Simulation summary

| Formula | experimental value | Method | Calculated band gap [eV] |
|---|---|---|---|
| 1T-GeS2 | GeS2 (amorphous): optical gap = 3.07 eV | DD-RSH-CAM | 1.8 |